Computed values

According to LDA on r2SCAN+rVV10 geometries, a free-standing (110)-cut membrane of rutile-structured GeO2 (P42/mnm) comprising 6 cationic layers (2×1 in-plane supercell, bare slab, 2 Sc replacing Ge plus 1 O vacancy in a 36 Å² cell, dopants in the topmost cation layer) (remark: not checked against measurements) has a solution energy (taking up bixbyite Sc2O3 and giving off rutile GeO2) of 0.287 eV per Sc and a vacuum-level offset of the doped film minus that of the undoped film (dopant-side face relative to the opposite face) of -0.87 eV.
At the r2SCAN on r2SCAN+rVV10 geometries level, a free-standing (101) slab of tetragonal (P42/nmc) Hf0.5Zr0.5O2 with 6 cation layers (indexed with a 3.6 × 3.6 × 5.2 Å unit cell, Hf and Zr alternating plane by plane, unpassivated faces, 2 Sc at Hf sites plus 1 vacant O site per 45 Å² cell, dopants in the outermost cation layer) (remark: not checked against measurements; the doped film is only metastable) shows a scandium dissolution energy (bixbyite Sc2O3 in, monoclinic HfO2 out) of -0.163 eV per Sc and a vacuum-level offset of the doped film minus that of the undoped film (dopant-side face relative to the opposite face) of -0.22 eV.